Simulation summary

When PrInO$_3$ perovskite is calculated with r2SCAN, the mean on site force constant (Pr) is 201 N/m, the mean on site force constant (In) is 280 N/m and the mean on site force constant (O) is 157 N/m. When BiScO$_4$ in P2/c, #13 is calculated with r2SCAN, the mean on site force constant (Bi) is 437 N/m, the mean on site force constant (Sc) is 219 N/m and the mean on site force constant (O) is 186 N/m. When Pb3ZrTi2O9 in Pmm2 is calculated with r2SCAN, the mean on site force constant (Pb) is 96 N/m, the mean on site force constant (Zr) is 381 N/m, the mean on site force constant (Ti) is 373 N/m and the mean on site force constant (O) is 169 N/m. We ran r2SCAN on AlGeO3 in P-31m and found that its mean on site force constant (Al) is 340 N/m, its mean on site force constant (Ge) is 473 N/m and its mean on site force constant (O) is 291 N/m. We ran r2SCAN+rVV10 on Ge2S5 in P-1 and found that its mean on site force constant (Ge) is 260 N/m and its mean on site force constant (S) is 156 N/m. When Ba$_3$SrTe$_4$ in Cmmm, #65 is calculated with r2SCAN+rVV10, the mean on site force constant (Ba) is 62 N/m, the mean on site force constant (Sr) is 51 N/m and the mean on site force constant (Te) is 57 N/m. When Cs$_3$LiF$_4$ in C2/m, #12 is calculated with r2SCAN, the mean on site force constant (Cs) is 39 N/m, the mean on site force constant (Li) is 86 N/m and the mean on site force constant (F) is 43 N/m. When Co$_4$B$_6$O$_{13}$ in I$\bar{4}$3m, #217 is calculated with r2SCAN+U, the mean on site force constant (Co) is 212 N/m, the mean on site force constant (B) is 501 N/m and the mean on site force constant (O) is 395 N/m. When SrLa$_3$Mn$_3$CrO$_{12}$ in R3, #146 is calculated with r2SCAN+U, the mean on site force constant (Sr) is 111 N/m, the mean on site force constant (La) is 161 N/m, the mean on site force constant (Mn) is 363 N/m, the mean on site force constant (Cr) is 353 N/m and the mean on site force constant (O) is 157 N/m. We ran r2SCAN on Zr$_3$Fe$_2$Si$_3$ in Cmcm, #63 and found that its mean on site force constant (Zr) is 165 N/m, its mean on site force constant (Fe) is 169 N/m and its mean on site force constant (Si) is 183 N/m. When K$_2$MgSnTe$_4$ in I$\bar{4}$2m, #121 is calculated with r2SCAN+rVV10, the mean on site force constant (K) is 25 N/m, the mean on site force constant (Mg) is 68 N/m, the mean on site force constant (Sn) is 156 N/m and the mean on site force constant (Te) is 78 N/m. We ran r2SCAN on UVSe$_3$ in Pnma, #62 and found that its mean on site force constant (U) is 120 N/m, its mean on site force constant (V) is 115 N/m and its mean on site force constant (Se) is 109 N/m.